Computed values

At the HSE06 level, a Ta atom occupying a Ga lattice site (TaGa) in GaAs (gallium(III) arsenide) (on 1 of 16 sublattice sites) shows a computed HOMO-LUMO gap of 0.878 eV, a net magnetic moment of the simulation cell (spin only) of 2 Bohr magnetons and a maximum atom-resolved spin moment of 1.204 Bohr magnetons.

According to HSE06, an In atom occupying a Si lattice site (InSi) in Mg2SiO4 (magnesium orthosilicate) (P-3m1) (with 25% indium) has a computed HOMO-LUMO gap of 0.000 eV, a net magnetic moment of the simulation cell (spin only) of 1 Bohr magnetons and a maximum atom-resolved spin moment of 0.290 Bohr magnetons.

At the HSE06 level, a neutral Sb antisite on the Se site (SbSe) (site 1 of 2) in Ge3Sb2Se2Te4 (Cm) (cell size N_atoms = 33) shows a computed HOMO-LUMO gap of 0.000 eV.

At the GW (G0W0@r²SCAN) level, Mo substituting for Ga in chalcopyrite AgGaS2 (I-42d) (1 in 10) shows a computed HOMO-LUMO gap of 0.506 eV.

According to PBEsol, a neutral Al vacancy (site 2 of 2) in VAl4O7 (Cmcm) (48-atom cell) has a computed HOMO-LUMO gap of 0.000 eV and a computed widest DOS gap near the Fermi level EF of 0.298 eV.

According to SCAN+rVV10, a neutral Ru antisite on the Fe site (RuFe) in Mg2RuFeO6 (R3) (cell size N_atoms = 40) has a computed HOMO-LUMO gap of 0.000 eV.

According to PBEsol, Pb6S2Se3Te (Pm) has a computed HOMO-LUMO gap of 0.030 eV.

At the HSE06 level, a Br atom occupying a S lattice site (BrS) (site 1 of 2) in Pb2SSe (Pmmm) (on 1 of 6 sublattice sites) shows a computed HOMO-LUMO gap of 0.000 eV.

According to M06-2X, a Ga atom occupying an In lattice site (GaIn) in InBiO4 (P2/c) (on 1 of 4 sublattice sites) has a computed HOMO-LUMO gap of 4.274 eV.

At the PBE0 level, a Mn atom occupying a Si lattice site (MnSi) in Ge7Si (P1) (on 1 of 4 sublattice sites) shows a computed HOMO-LUMO gap of 0.000 eV, a net magnetic moment of the simulation cell (spin only) of 3 Bohr magnetons and a maximum atom-resolved spin moment of 4.017 Bohr magnetons.

According to HSE06, Hf3VO8 (C2/m) has a computed HOMO-LUMO gap of 2.756 eV and a maximum atom-resolved spin moment of 0.883 Bohr magnetons.

At the evGW0@PBEsol level, Si substituting for O (next to 1 In and 2 Ta) in wolframite InTaO4 (P2/c) (1 in 16) shows a computed HOMO-LUMO gap of 2.194 eV.